| formula | space group | functional | result |
|---|---|---|---|
| CaMnO2 | P4/mmm | r2SCAN+U | unsigned quadrupole coupling constant (QCC) of Mn 3.49 MHz; maximum manganese nuclear quadrupole resonance (NQR) frequency 1.04 MHz |
| Ti2RhCu3 | Fddd | r2SCAN | plasma energy 2.54 eV; vF,rms 2.17 ×10⁵ m/s; figure of merit ρ0λ 18.8 ×10⁻¹⁶ Ω m²; ħω_p,min 2.25 eV; ħω_p (max) 3.02 eV; figure of merit ρλ along the optimal transport axis 14.0 ×10⁻¹⁶ Ω m² |
| As4AuSi2 | I-42m | r2SCAN | mean Au Bader volume 26.7 Å3; mean Si Bader volume 13.3 Å3; mean As Bader volume 24.8 Å3 |
| CeLi2NdSe4 | P2/m | r2SCAN+rVV10 shifted to the HSE06 gap | n(589 nm) for E ⊥ bc 2.38; real part of the refractive index for E ∥ b at 589 nm 2.49; refractive index along the c axis at 589 nm 2.49 |